Simulation summary

| formula | system | method | remark | result |
|---|---|---|---|---|
| gaseous ZnH(NHtBu) | name: (tert-butylamido)hydridozinc | G0W0@ωB97X-D3(BJ)//ωB97X-D3(BJ) | not checked against measurements | binding energy of occupied level 8 (counted from the highest, with levels of like energy grouped) 14.1 eV; binding energy of occupied level 9 (counted from the highest, with levels of like energy grouped) 15.1 eV; binding energy of occupied level 10 (counted from the highest, with levels of like energy grouped) 15.2 eV; binding energy of occupied level 11 (counted from the highest, with levels of like energy grouped) 15.7 eV; binding energy of occupied level 12 (counted from the highest, with levels of like energy grouped) 16.9 eV; binding energy of occupied level 13 (counted from the highest, with levels of like energy grouped) 16.9 eV |
| gaseous TeO2F2 | name: difluorodioxotellurium | G0W0@ωB97X-D3(BJ)//ωB97X-D3(BJ) | not checked against measurements | binding energy of occupied level 8 (counted from the highest, with levels of like energy grouped) 18.9 eV; binding energy of occupied level 9 (counted from the highest, with levels of like energy grouped) 22.0 eV; binding energy of occupied level 10 (counted from the highest, with levels of like energy grouped) 30.4 eV; binding energy of occupied level 11 (counted from the highest, with levels of like energy grouped) 31.6 eV; binding energy of occupied level 12 (counted from the highest, with levels of like energy grouped) 38.3 eV; binding energy of occupied level 13 (counted from the highest, with levels of like energy grouped) 39.0 eV |
| gaseous GaMe2(vinyl) | name: dimethyl(vinyl)gallium | G0W0@ωB97X-D3(BJ)//ωB97X-D3(BJ) | not checked against measurements | binding energy of occupied level 8 (counted from the highest, with levels of like energy grouped) 18.6 eV; binding energy of occupied level 9 (counted from the highest, with levels of like energy grouped) 21.8 eV; binding energy of occupied level 10 (counted from the highest, with levels of like energy grouped) 23.9 eV; binding energy of occupied level 11 (counted from the highest, with levels of like energy grouped) 25.4 eV; binding energy of occupied level 12 (counted from the highest, with levels of like energy grouped) 25.5 eV |
| gaseous Si(NCO)4 | name: tetrakis(isocyanato)silane | G0W0@ωB97X-D3(BJ)//ωB97X-D3(BJ) | not checked against measurements | binding energy of occupied level 8 (counted from the highest, with levels of like energy grouped) 23.1 eV; binding energy of occupied level 9 (counted from the highest, with levels of like energy grouped) 29.8 eV; binding energy of occupied level 10 (counted from the highest, with levels of like energy grouped) 34.7 eV |
| gaseous SnMe(NH2) | name: amido(methyl)tin | G0W0@ωB97X-D3(BJ)//ωB97X-D3(BJ) | not checked against measurements | binding energy of occupied level 8 (counted from the highest, with levels of like energy grouped) 25.8 eV |
| gaseous CFCl3 | name: trichlorofluoromethane | G0W0@ωB97X-D3(BJ)//ωB97X-D3(BJ) | not checked against measurements | binding energy of occupied level 8 (counted from the highest, with levels of like energy grouped) 21.9 eV; binding energy of occupied level 9 (counted from the highest, with levels of like energy grouped) 26.1 eV; binding energy of occupied level 10 (counted from the highest, with levels of like energy grouped) 29.2 eV; binding energy of occupied level 11 (counted from the highest, with levels of like energy grouped) 39.6 eV |
| gaseous Mg(SiMe3)Cl | name: chloro(trimethylsilyl)magnesium | G0W0@ωB97X-D3(BJ)//ωB97X-D3(BJ) | not checked against measurements | binding energy of occupied level 8 (counted from the highest, with levels of like energy grouped) 22.0 eV; binding energy of occupied level 9 (counted from the highest, with levels of like energy grouped) 22.9 eV; binding energy of occupied level 10 (counted from the highest, with levels of like energy grouped) 23.6 eV |
| gaseous Al(OH)(Me-amd)2 | name: bis(N,N'-dimethylacetamidinato)(hydroxo)aluminium | G0W0@ωB97X-D3(BJ)//ωB97X-D3(BJ) | not checked against measurements | binding energy of occupied level 8 (counted from the highest, with levels of like energy grouped) 13.5 eV; binding energy of occupied level 9 (counted from the highest, with levels of like energy grouped) 14.0 eV; binding energy of occupied level 10 (counted from the highest, with levels of like energy grouped) 14.3 eV; binding energy of occupied level 11 (counted from the highest, with levels of like energy grouped) 14.6 eV; binding energy of occupied level 12 (counted from the highest, with levels of like energy grouped) 14.6 eV; binding energy of occupied level 13 (counted from the highest, with levels of like energy grouped) 14.9 eV |